Computed values

Task: estimate the r2SCAN+rVV10 result for tetragonal Hf3Ge(110) on SiC(110) (F-43m).
Answer: shortest distance across 2.21 Å and interface dipole -1.10 eV

Q: What does r2SCAN+rVV10 give for R3m MoS2(0001) on P-3m1 SnS2(0001)?
A: The work of separation is 0.27 J/m², the shortest distance across is 3.42 Å and the interface dipole is 0.05 eV.